Simulation summary

With rev-vdW-DF2, we obtain for adsorbed Hf(CH3) reacting with adsorbed H to give adsorbed Hf and adsorbed CH4 on Si-terminated HfSi(210) (axes b < c < a) (remark: this method missed its lab check; the saddle is only one stage's, and another may be higher; a lower minimum lies just before the saddle; DFT didn't follow the whole path) a transition-state energy relative to the separately adsorbed reactants of 0.85 eV.
Calculations on a substitutional Pt impurity at the Dy site in cubic dysprosium(III) oxide (on the 24d site with 6 O neighbours at a mean 2.28 Å) with r2SCAN with HSE06 band edges (remark: a charge may not be stable; such peaks were too low in GaN) yield a photoluminescence peak energy for radiative recombination of a conduction-band electron with the defect in charge state 0 of 1.42 eV.
With HSE06 on r2SCAN geometries, we obtain for an O atom (bonded to 2 In and 1 Zn; to 2 In and 2 Zn without the defect; 3.13 Å from the defect) at interstitial H (charge -1; as a hydroxyl; nearest metals In at 2.4 Å, In at 2.7 Å, In at 2.7 Å, In at 3.3 Å and In at 3.4 Å) in non-crystalline In-Zn oxide of metal composition In:Zn = 2:1 (remark: such values missed their lab check; a learned potential made the glass; it may ionize in a larger cell; metals trap two of the electrons, and in HSE06 such forms are almost never as stable as charge +1) a ¹⁷O quadrupole coupling C_Q (eQV_zz/h) of 2.99 MHz.
Calculations on the band of the skeletal bend at N bonded to two C and two Ru (mixed with the antisymmetric Ru-N stretch of N bonded to two C and two Ru; the 2nd highest in wavenumber of 3 such; one mode per cell) at the reacting site after the step Ti(NMe2)4 → Ti(NMe2)3* + NMe2* on Ru(0001) surface with a (2×2) overlayer of O in hcp hollows at 0.25 ML coverage (1.0 nm² surface cell) with rev-vdW-DF2 (remark: such values missed their lab check in r2SCAN+rVV10; the product may have lower forms) yield a harmonic wavenumber of 432 cm^-1.
With ωB97M-V/SMD//B3LYP-D4, we obtain for the aqueous reaction H2O + Se(GeH3)(GeH2OH) → SeH(GeH3) + GeH2(OH)2 (undissociated molecules at 1 mol/L in pure water, no explicit solvent) (remark: checked against only a few measurements) a change in Gibbs energy on reaction at 25 °C of 15.0 kJ mol⁻¹ and an electronic energy of reaction of 36.2 kJ mol⁻¹.
With LAK ΔSCF on r2SCAN geometries, we obtain for amorphous 3:1:1 indium-gallium-zinc oxide (no defects introduced) (remark: such values missed their lab check; a learned potential made the glass) a shift in the mean O 1s − Ga 2p binding-energy difference vs. crystalline β-Ga2O3, averaged over 8 quenched samples of -0.39 eV, a relative chemical shift of the mean O 1s binding energy with respect to Ga 2p, vs. crystalline β-Ga2O3, lowest of 8 quenched samples of -0.43 eV, a shift in mean E_B(O 1s) − E_B(Ga 2p) with respect to crystalline β-Ga2O3, largest of 8 quenched samples of -0.34 eV, a 1σ spread of the change in the mean binding energy difference (O 1s − Ga 2p) across 8 quenched samples of 0.04 eV, a ΔΔE_B(O 1s − In 3d), atom-averaged, relative to crystalline In2O3, mean over 8 quenched samples of 0.00 eV and a lowest value over 8 quenched samples of the change in the mean O 1s less In 3d binding-energy difference relative to crystalline In2O3 of -0.07 eV.
Calculations on a Ga atom (with a share of the trapped electrons; neighbours O at 1.84, 1.85 and 2.04 Å; nearest metal In at 2.71 Å; 2.52 Å from the defect) at interstitial H (charge -1; as a hydroxyl; nearest metals Ga at 2.4 Å, Ga at 2.5 Å, In at 3.1 Å, Ga at 3.3 Å and Ga at 3.3 Å) in amorphous 1:2:1 indium-gallium-zinc oxide with r²SCAN (remark: not checked against measurements; a learned potential made the glass; metals trap two of the electrons, and in HSE06 such forms are almost never as stable as charge +1; includes a lasting rearrangement of the glass; without the cell's charged background, about 0.2 eV higher per unit of positive charge; with the core hole its sign may differ) yield a ΔE_B(Ga 1s, initial state) with respect to the pristine-film Ga average of -0.03 eV and an initial-state Ga 1s core-level binding energy shift relative to the same atom in the defect-free structure of -0.13 eV.
Calculations on Mg on Al's site next to S on N's site in wurtzite AlN in P63mc (charge +1, spin 1/2, about Cs symmetry, nucleus: Mg with 4 N at 1.97 to 2.41 Å and 1 S at 2.35 Å, part of the defect, 2.12 Å from the atom with the most spin) with HSE (remark: the isotropic part lacks core polarization) yield a smallest-magnitude principal value of the ²⁵Mg hyperfine tensor of -1.86 MHz, a principal value of A(²⁵Mg) with the second-largest magnitude of 4.30 MHz and a magnesium-25 hyperfine interaction along the principal axis of strongest coupling of 4.31 MHz.
With r2SCAN ΔSCF, we obtain for an O atom (neighbours Ga at 1.83 Å (which has 4 O), Ga at 1.89 Å (5 O), In at 2.14 Å (5 O)) in non-crystalline In-Ga oxide of metal composition In:Ga = 1:5 (non-defective cell, melt-quench realization 4) (remark: not checked against measurements; a learned potential made the glass) an O 1s binding energy relative to the average for oxygen in the defect-free film of -0.10 eV.
With optB88-vdW//rev-vdW-DF2, we obtain for SiHOC(CH3)(CHC(CH3)(O)) on the (111) surface of platinum (remark: the same calculation in rev-vdW-DF2 missed its lab check) a formation energy referenced to gas-phase CH4, H2O, SiH4 and H2 of 1.78 eV.
Calculations on a surface Si atom (bonded to 3 N, and to Cl of the adsorbate; 0.4 Å above the adsorbate-free surface's top heavy atom) beside reacted SiH2Cl2 (split into ClH2Si (on N) and Cl (on Si)) on bare β-Si3N4(10-10) (coverage 0.76 per nm²) with PBEsol ΔSCF on r2SCAN+rVV10 geometries (remark: its lab check passed, but had no case like this; other products may be lower) yield an E_B(Si 2p3/2) (adsorbate-free surface E_vac = 0, calibrated to one experimental line) of 107.95 eV and a ΔE_B(Si 2p3/2) relative to the substrate line of 0.68 eV.
Calculations on Al(CH3CH(CH2)CH3)Cl2 adsorbed on Al-terminated NiAl(100) with r2SCAN+rVV10//rev-vdW-DF2 (remark: the same calculation in rev-vdW-DF2 missed its lab check) yield an adsorption energy (negative values indicate binding) of -2.88 eV and a formation energy referenced to solid Al and gas-phase CH4, HCl and H2 of -2.24 eV.
With r2SCAN+rVV10//rev-vdW-DF2, we obtain for cleavage of Si2Cl6* to 2 SiCl3* on Si-terminated C54-TiSi2(111) at 1.7 C6H6 nm⁻² precoverage (supercell area of 1.82 nm²) (remark: the same calculation in rev-vdW-DF2 missed its lab check on clean surfaces' barriers; only an estimate, as no saddle converged) an activation energy (E_a) relative to the adsorbed reactant state of 0.75 eV and a transition-state energy relative to the gas-phase reactant of 0.08 eV.
Calculations on the reaction AsH3(g) → AsH2* + H* (dissociative adsorption) at two atoms of one trimer (bare As and bare As) on bare (111)B face of InAs reconstructed with 2×2 periodicity (1.92 nm² supercell) with RPBE//r2SCAN+rVV10 (remark: not checked against measurements; other bonds change too) yield a reaction energy from separated reactants to product of 1.35 eV.
Calculations on Be diffusion by exchange with a vacancy in MoP in P-6m2 (at a P lattice site with a paired P vacancy, rich limits bounded by the pure elements or by spontaneously forming vacancies, no competing compounds included) with PBEsol on r2SCAN geometries (remark: the same calculation in r2SCAN missed its lab check; diffusion in real samples may be far faster) yield an activation energy for diffusion including vacancy formation in the molybdenum-rich limit of 3.80 eV and an activation energy for diffusion including vacancy formation in the phosphorus-rich limit of 5.32 eV.
With PBEsol ΔSCF on r2SCAN+rVV10 geometries, we obtain for an F atom (in F4Mo; bonded to Mo; one of 2 alike) of reacted MoF6 (split into F4Mo (on Ta) and 2 × F (on Ta)) on bare θ-TaN(0001), ending in Ta (coverage 1.12 per nm²) (remark: not checked against measurements; the surface is metastable, as it has a lower form; other products may be lower) a F 1s BE shift (after adding the work function of the surface without adsorbates, reference: F attached to Mo in MoF6 vapor) of -3.87 eV.
Calculations on the band of the bend of OH bonded to Si (mixed with the Si-O stretch of OH bonded to Si; motion of the slab's own bonds; the higher in wavenumber of 2 such; 2 modes per cell) at the reacting site before the step Al-O-H* + HfCl4 → Al-O-HfCl3* + HCl (earlier: AlMe3 monomer binds at O-H and loses Me as CH4, then H2O replaces the grafted group's Me with OH, releasing CH4 (twice)) on (101)-oriented alpha-cristobalite SiO2 with 4.9 Q3 Si-OH surface sites per nm² (1.6 nm² surface cell) with r2SCAN+rVV10 yield a contribution of the assigned motion to the band of 43 %.
Calculations on Mg_Si in Ni2Si in Pnma (rich limits from the elemental reference phases or the onset of spontaneous vacancy formation, neglecting secondary compound phases) with optB86b-vdW on r2SCAN geometries (remark: not checked against measurements) yield a heat of solution of bulk magnesium at the Ni-rich limit of -0.61 eV and a heat of solution of bulk magnesium at the Si-rich limit of 1.00 eV.
Calculations on a Zn atom (bonded to 4 O; 2.51 Å from the defect) at an O vacancy (charge +2; the missing O was bonded to 1 Ga and 3 Zn; nearest metals Ga at 2.1 Å, Zn at 2.3 Å, Zn at 2.4 Å, Zn at 2.5 Å and Zn at 3.2 Å) in non-crystalline Ga-Zn oxide of metal composition Ga:Zn = 1:2 with r²SCAN (remark: not checked against measurements; a learned potential made the glass; without the cell's charged background, about 0.2 eV higher per unit of positive charge; with the core hole its sign may differ) yield a ΔE_B(Zn 1s, initial state) with respect to the pristine-film Zn average of 0.41 eV and an initial-state Zn 1s core-level binding energy shift relative to the same atom in the defect-free structure of 0.97 eV.
With B3LYP-D4/C-PCM with no outer waters, we obtain for Y(NO3)(OH)(H2O)5⁺ (aq) (distorted dodecahedral, singlet, ligand bound by 2 O; ligand, in any protonation state: nitrate) an oxygen–hydrogen bond length for the most positive hydrogen of 0.970 Å, a zero-point vibrational energy of 384.8 kJ mol⁻¹ and a coordination number of the Y center of 8.
Calculations on gaseous InMe(NEtMe) (name: (ethylmethylamido)(methyl)indium) with binary-encounter-Bethe (BEB) theory on G0W0 levels//ωB97X-D3(BJ) (remark: this method missed its lab check) yield a peak electron-impact total ionization cross section (TICS) of 20.1 Å².
Calculations on P trapped at a vacancy of Nb in NbAl3 in I4/mmm (P adjacent to 8 Al) with RPBE on rescaled r2SCAN geometries (remark: not checked against measurements) yield a ZPE-uncorrected E_bind(P_i–vacancy) with attraction taken as positive of 3.58 eV and an E_b(P–vacancy) for interstitial P (positive = bound, incl. r²SCAN ZPE) of 3.60 eV.
Calculations on Bi_Zr in monoclinic ZrO2 in P21/c (charge 0, spin 1/2, about C1 symmetry, nucleus: O with 3 Zr at 2.16 to 2.24 Å and 1 Bi at 2.27 Å, 2.27 Å from the atom with the most spin) with r2SCAN on HSE06 geometries (remark: this charge is never the stable one) yield a ¹⁷O quadrupole coupling constant of -2.40 MHz and a N↑ − N↓ in the atom's Voronoi cell of 0.135 electrons.
With RPBE//rev-vdW-DF2, we obtain for the reaction (Cp)* → cyclo[CCHCHCHCH]* + H* on Si-terminated PtSi(011) (axes b < a < c) precovered with 15.8 Si per nm² (supercell area of 1.58 nm²) (remark: the surface itself rearranges; the layer rearranges into a higher form than its reference, and a lower one may exist; an adsorbed state may be short-lived; the search may have missed a lower arrangement of the layer) an activation energy (E_a) relative to the adsorbed reactant state of 1.34 eV.